First-principles data

Ca2Ni3Al9 (Cmcm) by r2SCAN => heat of formation -0.50 eV atom⁻¹